crystal; symmetry; case; functional; remark; result
CaLaPt4; F-43m, no. 216; neutral Pt vacancy defect, 24-atom supercell, elemental reference states; HSE06; doubtful: it includes the strain energy of another functional's geometry; formation energy 2.7 eV
Ta4VPd; Amm2, no. 38; -; MACE-MPA-0 (machine-learned potential); -; formation energy per atom -0.1 eV per atom
Sr3InAlSi2 (010); Imm2, no. 44; 7.2 Å thick film; r²SCAN; -; work function Φ 3.3 eV
Mg6Zn2Se5STe2; Fmm2, no. 42; -; B1WC; -; calculated band-gap energy 2.4 eV
ZrPbO4 (110); I4_1md, no. 109; 7.4 Å thick film; r²SCAN+rVV10; -; EA 6.2 eV
ScNi2Pt3; Cmmm, no. 65; -; vdW-DF-cx; doubtful: it includes the strain energy of another functional's geometry; ScNi5–ScPt5 mixing energy (P6/mmm endmembers as reference) -116.5 meV/atom
Ca2MgO3; Immm, no. 71; P-for-O substitution (site 2 of 2), 1 of 15 replaced; HSE06; -; substitution energy E_sub 6.8 eV
Sr2UCu2S5 (010); C2/m, no. 12; 7.8 Å thick film; PBEsol; -; EA 3.8 eV